Calculated properties

r²SCAN gives an O atom (bonded to 1 In and 2 Ga; 2.53 Å from the defect) at an O vacancy (charge 0; the missing O was bonded to 2 In and 2 Ga; nearest metals Ga at 1.8 Å, In at 1.9 Å, Ga at 2.4 Å, In at 2.6 Å and Ga at 3.4 Å) in underdense amorphous InGaZnO4 of density 5.53 g/cm³ (remark: such values missed their lab check; a learned potential made the glass) a ¹⁷O QCC (C_Q) of 4.34 MHz and a η (EFG) of 0.53. r²SCAN gives an O atom (bonded to 2 In and 2 Ga; to 2 In and 1 Ga without the defect; 2.64 Å from the defect) at an O vacancy holding two H (charge +2; as one H on metal and a hydroxyl; the missing O was bonded to 3 Ga; nearest metals Ga at 2.0 Å, Ga at 2.1 Å, Ga at 2.3 Å, Ga at 2.8 Å and Ga at 3.1 Å) in a-In-Ga-O (cation ratio In:Ga = 1:2) (remark: such values missed their lab check; a learned potential made the glass) a ¹⁷O QCC (C_Q) of 3.74 MHz and a η (EFG) of 0.72. HSE06 on r2SCAN geometries predicts that an O atom (bonded to 2 In and 2 Zn; 2.96 Å from the defect) at an O vacancy (charge 0; the missing O was bonded to 3 In and 1 Zn; nearest metals In at 2.0 Å, In at 2.1 Å, Zn at 2.5 Å, In at 2.7 Å and Zn at 2.9 Å) in non-crystalline In–Ga–Zn oxide with [In]:[Ga]:[Zn] = 3:1:1 (remark: such values missed their lab check; a learned potential made the glass; it may ionize in a larger cell) has a ¹⁷O QCC (C_Q) of 3.18 MHz. HSE06 on r2SCAN geometries gives an O atom (bonded to 1 In and 3 Zn; to 1 In and 2 Zn without the defect; 2.77 Å from the defect) at interstitial H (charge -1; as H on metal; nearest metals Ga at 1.8 Å, Zn at 1.8 Å, Zn at 2.8 Å, In at 2.9 Å and Ga at 3.1 Å) in non-crystalline In–Ga–Zn oxide with [In]:[Ga]:[Zn] = 1:3:2 (remark: such values missed their lab check; a learned potential made the glass; usually not the lowest form at this charge) a ¹⁷O QCC (C_Q) of -2.97 MHz. r²SCAN gives an O atom (bonded to 3 In and 1 Zn; 2.75 Å from the defect) at an O vacancy holding one H (charge -1; as H on metal; the missing O was bonded to 1 In, 1 Ga and 2 Zn; nearest metals Zn at 1.8 Å, Zn at 1.9 Å, Ga at 2.1 Å, In at 2.4 Å and In at 3.4 Å) in amorphous In-Ga-Zn oxide (In:Ga:Zn = 2:3:1) (remark: such values missed their lab check; a learned potential made the glass; metals trap two of the electrons, and in HSE06 such forms are almost never as stable as charge +1) a ¹⁷O QCC (C_Q) of -1.29 MHz and a η (EFG) of 0.84. r²SCAN gives an O atom (neighbours Ga at 1.85 Å (which has 4 O), Zn at 1.93 Å (4 O), Zn at 2.08 Å (4 O); 2.67 Å from the defect) at interstitial H (charge -1; as H on metal; nearest metals Zn at 1.6 Å, Zn at 1.7 Å, Zn at 2.8 Å, Zn at 3.1 Å and Zn at 3.2 Å) in amorphous Ga-Zn oxide (Ga:Zn = 1:5) (remark: such values missed their lab check; a learned potential made the glass; usually not the lowest form at this charge; includes a lasting rearrangement of the glass) a ¹⁷O QCC (C_Q) of 5.43 MHz and a η (EFG) of 0.72. HSE06 on r2SCAN geometries predicts that an O atom (bonded to 4 In; 3.54 Å from the defect) at interstitial H (charge -1; as a hydroxyl; nearest metals Zn at 2.4 Å, Zn at 2.5 Å, Zn at 2.6 Å, Zn at 2.8 Å and In at 3.3 Å) in amorphous In-Zn oxide (In:Zn = 1:1) (remark: such values missed their lab check; a learned potential made the glass; it may ionize in a larger cell; metals trap two of the electrons, and in HSE06 such forms are almost never as stable as charge +1) has a ¹⁷O QCC (C_Q) of 2.89 MHz. LAK on r2SCAN geometries predicts that an O atom (bonded to 3 Ga; 3.01 Å from the defect) at an O vacancy with one H 3.4 Å away (charge +1; as H on metal; the missing O was bonded to 2 Ga and 1 Zn; the metals nearest to the vacant site are Ga at 1.7 Å, Ga at 2.0 Å, Zn at 2.1 Å, Ga at 3.3 Å and Zn at 3.4 Å) in amorphous Ga-Zn oxide (Ga:Zn = 2:1) (remark: such values missed their lab check; a learned potential made the glass) has a ¹⁷O QCC (C_Q) of 4.16 MHz. r²SCAN gives an O atom (bonded to 2 In and 2 Zn; 3.29 Å from the defect) at an O vacancy (charge 0; the missing O was bonded to 2 In and 2 Zn; nearest metals In at 1.7 Å, Zn at 2.1 Å, Zn at 2.4 Å, In at 2.6 Å and Zn at 3.2 Å) in amorphous In-Zn oxide (In:Zn = 1:2) (remark: such values missed their lab check; a learned potential made the glass; it may ionize in a larger cell) a ¹⁷O QCC (C_Q) of 2.04 MHz and a η (EFG) of 0.46. r²SCAN predicts that an O atom (bonded to 1 In and 2 Ga; 3.18 Å from the defect) at an O vacancy holding one H (charge -1; as H on metal; the missing O was bonded to 1 In and 3 Ga; nearest metals In at 1.5 Å, Ga at 1.7 Å, Ga at 2.1 Å, Ga at 2.7 Å and Ga at 3.0 Å) in amorphous In-Ga oxide (In:Ga = 1:1) (remark: such values missed their lab check; a learned potential made the glass; metals trap two of the electrons, and in HSE06 such forms are almost never as stable as charge +1; includes a lasting rearrangement of the glass) has a ¹⁷O QCC (C_Q) of 4.67 MHz and a η (EFG) of 0.53. HSE06 on r2SCAN geometries predicts that an O atom (bonded to 3 Ga; 2.82 Å from the defect) at an O vacancy (charge +2; the missing O was bonded to 1 In and 3 Ga; nearest metals Ga at 2.1 Å, Ga at 2.2 Å, Ga at 2.3 Å, In at 2.5 Å and Ga at 3.1 Å) in non-crystalline In–Ga–Zn oxide with [In]:[Ga]:[Zn] = 1:4:1 (remark: such values missed their lab check; a learned potential made the glass; includes a lasting rearrangement of the glass) has a ¹⁷O QCC (C_Q) of 5.99 MHz. HSE06 on r2SCAN geometries predicts that an O atom (bonded to 3 In and 1 Zn at 2.05 to 2.28 Å) in a-In-Zn-O (cation ratio In:Zn = 5:1) (undefected host, quenched structure no. 6) (remark: such values missed their lab check; a learned potential made the glass) has a ¹⁷O QCC (C_Q) of 2.64 MHz. r²SCAN gives an O atom (bonded to 2 In and 1 Ga; 3.09 Å from the defect) at an O vacancy (charge +2; the missing O was bonded to 3 Ga; nearest metals Ga at 2.2 Å, Ga at 2.5 Å, Ga at 2.6 Å, Ga at 2.8 Å and Ga at 3.1 Å) in a-In-Ga-O (cation ratio In:Ga = 2:1) (remark: such values missed their lab check; a learned potential made the glass; the structure isn't a minimum in HSE06) a ¹⁷O QCC (C_Q) of 5.43 MHz and a η (EFG) of 0.07. r²SCAN predicts that an O atom (bonded to 1 In, 1 Ga and 2 Zn; 3.46 Å from the defect) at an O vacancy with one H 4.0 Å away (charge -1; as H on metal; the missing O was bonded to 2 Ga and 2 Zn; the metals nearest to the vacant site are Ga at 1.3 Å, Zn at 1.8 Å, Zn at 2.0 Å, Zn at 3.1 Å and Ga at 3.6 Å) in amorphous In-Ga-Zn oxide (In:Ga:Zn = 1:3:6) (remark: such values missed their lab check; a learned potential made the glass; metals trap two of the electrons, and in HSE06 such forms are almost never as stable as charge +1; includes a lasting rearrangement of the glass; the sign means little, as η is near 1) has a ¹⁷O QCC (C_Q) of -1.05 MHz and a η (EFG) of 0.95. HSE06 on r2SCAN geometries gives an O atom (bonded to 2 In and 1 Ga; 2.95 Å from the defect) at an O vacancy holding one H (charge -1; as H on metal; the missing O was bonded to 2 In, 1 Ga and 1 Zn; nearest metals In at 1.8 Å, In at 2.2 Å, Ga at 2.4 Å, Zn at 2.8 Å and Zn at 3.4 Å) in non-crystalline In–Ga–Zn oxide with [In]:[Ga]:[Zn] = 2:1:3 (remark: such values missed their lab check; a learned potential made the glass; it may ionize in a larger cell; metals trap two of the electrons, and in HSE06 such forms are almost never as stable as charge +1; includes a lasting rearrangement of the glass; the sign means little, as η is near 1) a ¹⁷O QCC (C_Q) of 4.97 MHz. LAK on r2SCAN geometries predicts that an O atom (bonded to 2 Ga and 1 Zn; 3.94 Å from the defect) at interstitial H (charge -1; as a hydroxyl; nearest metals Ga at 2.4 Å, Ga at 2.5 Å, Ga at 2.5 Å, Ga at 2.7 Å and Ga at 2.9 Å) in amorphous Ga-Zn oxide (Ga:Zn = 5:1) (remark: such values missed their lab check; a learned potential made the glass; metals trap two of the electrons; includes a lasting rearrangement of the glass) has a ¹⁷O QCC (C_Q) of 4.62 MHz. HSE06 on r2SCAN geometries gives an O atom (bonded to 2 In and 1 Ga; 3.98 Å from the defect) at an O vacancy with one H 3.5 Å away (charge -1; as H on metal; the missing O was bonded to 2 In and 1 Ga; the metals nearest to the vacant site are In at 1.7 Å, In at 1.8 Å, In at 2.1 Å, In at 3.0 Å and In at 3.6 Å) in non-crystalline In–Ga–Zn oxide with [In]:[Ga]:[Zn] = 4:1:1 (remark: such values missed their lab check; a learned potential made the glass; it may ionize in a larger cell; metals trap two of the electrons, and in HSE06 such forms are almost never as stable as charge +1) a ¹⁷O QCC (C_Q) of 5.20 MHz. r²SCAN gives an O atom (neighbours Zn at 1.86 Å (which has 3 O), Ga at 1.87 Å (4 O), Ga at 1.89 Å (4 O); 3.33 Å from the defect) at an O vacancy (charge +2; the missing O was bonded to 2 In and 1 Ga; nearest metals In at 2.3 Å, In at 2.3 Å, Ga at 3.2 Å, Ga at 3.3 Å and Ga at 3.3 Å) in amorphous In-Ga-Zn oxide (In:Ga:Zn = 1:1:2) (remark: such values missed their lab check; a learned potential made the glass; includes a lasting rearrangement of the glass) a ¹⁷O QCC (C_Q) of 5.57 MHz and a η (EFG) of 0.50. HSE06 on r2SCAN geometries gives an O atom (bonded to 1 In and 2 Ga at 1.83 to 2.16 Å) in a-In-Ga-O (cation ratio In:Ga = 3:1) (undefected host, quenched structure no. 7) (remark: such values missed their lab check; a learned potential made the glass) a ¹⁷O QCC (C_Q) of -4.25 MHz. HSE06 on r2SCAN geometries gives an O atom (bonded to 1 In and 2 Zn; 1.99 Å from the defect) at interstitial H (charge -1; as a hydroxyl; nearest metals Zn at 2.4 Å, Zn at 2.9 Å, In at 2.9 Å, Zn at 2.9 Å and In at 3.0 Å) in a-In-Zn-O (cation ratio In:Zn = 1:3) (remark: such values missed their lab check; a learned potential made the glass; it may ionize in a larger cell; metals trap two of the electrons, and in HSE06 such forms are almost never as stable as charge +1; includes a lasting rearrangement of the glass) a ¹⁷O QCC (C_Q) of 4.13 MHz. r²SCAN gives an O atom (bonded to 1 In and 2 Ga at 1.83 to 2.13 Å) in a-In-Ga-O (cation ratio In:Ga = 1:5) (undefected host, quenched structure no. 6) (remark: such values missed their lab check; a learned potential made the glass) a ¹⁷O QCC (C_Q) of 6.12 MHz and a η (EFG) of 0.17. HSE06 on r2SCAN geometries gives an O atom (bonded to 3 Ga; 2.71 Å from the defect) at interstitial H (charge +1; as a hydroxyl; nearest metals Ga at 2.4 Å, Ga at 2.4 Å, Ga at 2.8 Å, Ga at 3.0 Å and Ga at 3.3 Å) in amorphous Ga2O3 (remark: such values missed their lab check; a learned potential made the glass) a ¹⁷O QCC (C_Q) of 5.11 MHz. r²SCAN gives an O atom (bonded to 3 Ga and 1 Zn; to 3 Ga without the defect; 2.82 Å from the defect) at interstitial H (charge -1; as H on metal; nearest metals Zn at 1.6 Å, Zn at 2.2 Å, Zn at 2.4 Å, Zn at 2.8 Å and Ga at 2.8 Å) in a-Ga-Zn-O (cation ratio Ga:Zn = 1:1) (remark: such values missed their lab check; a learned potential made the glass; usually not the lowest form at this charge; includes a lasting rearrangement of the glass) a ¹⁷O QCC (C_Q) of 2.99 MHz and a η (EFG) of 0.87. LAK on r2SCAN geometries gives an O atom (bonded to 1 In and 2 Ga; 2.94 Å from the defect) at an O vacancy holding one H (charge -1; as H on metal; the missing O was bonded to 2 Ga and 1 Zn; nearest metals Ga at 1.4 Å, Ga at 2.1 Å, Zn at 2.6 Å, Ga at 2.9 Å and Ga at 3.1 Å) in amorphous In-Ga-Zn oxide (In:Ga:Zn = 1:2:1) (remark: such values missed their lab check; a learned potential made the glass; it may ionize in a larger cell; metals trap two of the electrons, and in HSE06 such forms are almost never as stable as charge +1) a ¹⁷O QCC (C_Q) of 5.34 MHz. HSE06 on r2SCAN geometries predicts that an O atom (bonded to 2 In and 2 Zn; 2.94 Å from the defect) at an O vacancy (charge 0; the missing O was bonded to 3 In and 1 Zn; nearest metals In at 1.7 Å, In at 2.2 Å, Zn at 2.3 Å, In at 2.7 Å and Zn at 3.4 Å) in a-In-Zn-O (cation ratio In:Zn = 2:1) (remark: such values missed their lab check; a learned potential made the glass; it may ionize in a larger cell) has a ¹⁷O QCC (C_Q) of 3.21 MHz. HSE06 on r2SCAN geometries gives an O atom (bonded to 1 In and 3 Zn; 3.86 Å from the defect) at an O vacancy holding one H (charge -1; as H on metal; the missing O was bonded to 1 In and 3 Zn; nearest metals Zn at 1.7 Å, Zn at 1.9 Å, In at 2.1 Å, Zn at 2.6 Å and Zn at 2.9 Å) in a-In-Zn-O (cation ratio In:Zn = 1:5) (remark: such values missed their lab check; a learned potential made the glass; it may ionize in a larger cell; metals trap two of the electrons, and in HSE06 such forms are almost never as stable as charge +1) a ¹⁷O QCC (C_Q) of -2.91 MHz. HSE06 on r2SCAN geometries predicts that an O atom (bonded to 2 In, 1 Ga and 1 Zn at 1.87 to 2.23 Å) in non-crystalline In–Ga–Zn oxide with [In]:[Ga]:[Zn] = 3:2:1 (undefected host, quenched structure no. 5) (remark: such values missed their lab check; a learned potential made the glass) has a ¹⁷O QCC (C_Q) of -2.94 MHz.